Q: What does HSE06 on r2SCAN geometries give for an O atom (bonded to 2 Ga and 1 Zn; 2.97 Å from the defect) at an O vacancy holding one H (charge -1; as H on metal; the missing O was bonded to 2 Ga and 1 Zn; nearest metals Zn at 1.7 Å, Ga at 1.9 Å, Zn at 2.5 Å, Zn at 3.0 Å and Ga at 3.1 Å) in amorphous Ga-Zn oxide (Ga:Zn = 1:1) (remark: such values missed their lab check; a learned potential made the glass; metals trap two of the electrons; includes a lasting rearrangement of the glass)?
A: The quadrupole coupling C_Q of ¹⁷O is 4.91 MHz.

Q: What does r2SCAN give for an O atom (bonded to 2 In and 2 Zn; 3.40 Å from the defect) at an O vacancy holding two H (charge 0; as two H on metals; the missing O was bonded to 3 In and 1 Zn; nearest metals In at 1.7 Å, Zn at 2.3 Å, In at 2.4 Å, In at 2.7 Å and In at 3.6 Å) in amorphous In-Zn mixed oxide with a molar In-to-Zn ratio of 1:3 (remark: such values missed their lab check; a learned potential made the glass)?
A: The quadrupole coupling C_Q of ¹⁷O is 2.72 MHz and the field-gradient asymmetry η is 0.73.